Computed values

## orthorhombic GeO4Sn (Cmmm, orthorhombic), (010) face, slab thickness = 6.6 Å
WC results
remark: doubtful: it includes the strain energy of another functional's geometry
specific surface energy: 1.01 J m⁻²

## cubic AsNa3S4 (I-43m, cubic), (001) face, slab thickness = 10.5 Å
DFT (PBEsol) results
specific surface energy: 0.30 J m⁻²

## rhombohedral Fe2O3 (R-3c, rhombohedral), (0001) face, slab thickness = 8.8 Å
DFT (PBEsol) results
specific surface energy: 1.46 J m⁻²
measured: Fe2O3 (haematite, R-3c): mean surface energy 1.357 J/m² (surface free energy in vacuo)

## Cd3Hg2SeTe4 (I-4m2), (100) surface, 7.0 Å film
PET-OMAD-S+D3(BJ) (machine-learned potential) results
specific surface energy: 0.46 J m⁻²

## tetragonal N3Sc2Y (I4/mmm, tetragonal), (110) face, slab thickness = 6.9 Å
DFT (PBEsol) results
specific surface energy: 1.12 J m⁻²

## ZrGa2-type Al2Ti, (100) face, slab thickness = 5.9 Å
EAM (force field) results
specific surface energy: 1.02 J m⁻²

## β-TaNO (P21/c), (001) surface, 5.2 Å film
MACE-MPA-0+D3(BJ) (machine-learned potential) results
specific surface energy: 1.67 J m⁻²

## MnP-type NiSi (Pnma, orthorhombic), (001) face, slab thickness = 14.0 Å
vdW-DF-C09 results
remark: doubtful: it includes the strain energy of another functional's geometry
specific surface energy: 2.42 J m⁻²

## B2 AlRh (Pm-3m, cubic), (110) face, slab thickness = 6.4 Å
DFT (PBE) results
specific surface energy: 1.80 J m⁻²

## rhombohedral AlIn4P3Sb2 (R3m, rhombohedral), (11-20) face, slab thickness = 8.6 Å
PET-MAD-S 1.6+D3(BJ) (machine-learned potential) results
specific surface energy: 0.69 J m⁻²

## body-centered cubic W, (110) face, slab thickness = 11.2 Å
PW91 results
remark: doubtful: it includes the strain energy of another functional's geometry
specific surface energy: 3.16 J m⁻²
measured: W (bcc, Im-3m): mean surface energy 2.8 J/m²

## CoPtPdNi (P4mm), (110) surface, 7.5 Å film
DFT (PBEsol) results
specific surface energy: 2.32 J m⁻²